DFT results

r²SCAN run on PtPd2Co2 in I4/mmm finished: formation energy = -0.07 eV/atom